rhombohedral Ti₂Mo₅ (R-3m, #166), vanadium replacing Mo (site 2 of 3), 1 out of 20 by DFT (PBEsol) => substitution energy 0.23 eV
monoclinic AuPO₄ (C2/c, #15) by HSE06 hybrid DFT => reciprocal of the direction-averaged inverse hole effective mass 2.135 m₀